First-principles data

compound; system; theory; remark; thermodynamic threshold energy at 0 K [eV]
gas-phase ion-pair formation e⁻ + InHMeCl → InMeCl⁺ + H⁻ + e⁻; -; r2SCAN-D4//ωB97X-D3(BJ); not checked against measurements; 9.12
the gas-phase dissociative electron attachment e⁻ + SnCl2(OH2) → SnCl(OH2) + Cl⁻; -; ωB97M-V//ωB97X-D3(BJ); not checked against measurements; 0.59
electron-impact dissociative attachment of InH₂F gas forming InH₂ and F⁻; -; PBE0-D3(BJ)//ωB97X-D3(BJ); not checked against measurements; 1.71
electron-impact polar dissociation of PdO gas to O⁻ + Pd⁺; -; CCSD(T)//ωB97X-D3(BJ); "not checked against measurements; includes a large, rough spin-orbit shift"; 9.15
gas-phase dissociative ionization e⁻ + EtNH2 → CH2NH2 + CH3⁺ + 2 e⁻; parent molecule: ethylamine; PBE0-D3(BJ)//ωB97X-D3(BJ); -; 13.36
the gas-phase dissociative electron attachment e⁻ + P(NMe2)3 → P(NMe2)2 + NMe2⁻; -; PBE0-D3(BJ)//ωB97X-D3(BJ); not checked against measurements; 2.38
gas-phase dissociative ionization e⁻ + Rh(CO)(CNMe) → Rh(CO)⁺ + CNMe + 2 e⁻; CNMe: methyl isocyanide; ωB97M-V//ωB97X-D3(BJ); "not checked against measurements; unsure, as CCSD(T) disagrees"; 9.34
gas-phase dissociative ionization e⁻ + SiMe2(NMe2)2 → SiMe2(NMe2)⁺ + NMe2 + 2 e⁻; -; PBE0-D3(BJ)//ωB97X-D3(BJ); not checked against measurements; 9.36